DFT results

Au1 Zn3 [I4/mmm, #139] | PET-OMat-S (machine-learned potential) | formation enthalpy: -0.15 eV/atom; vs measured: Au1 Zn3 (Pm-3n): formation enthalpy = -93.8 kJ/mol (298 K)
PdPtSe4 [P21/c], 1 + 1 superlattice | PET-OMAD-S (machine-learned potential) | formation enthalpy: -0.27 eV/atom
Lu1 Sc1 Se4 [P4/nmm, #129], 2/2 SL | DFT-r2SCAN | formation enthalpy: -1.54 eV/atom
Ca2 Mo1 O8 W1 [P2/c, #13], 2/2 SL | DFT-r2SCAN | formation enthalpy: -2.83 eV/atom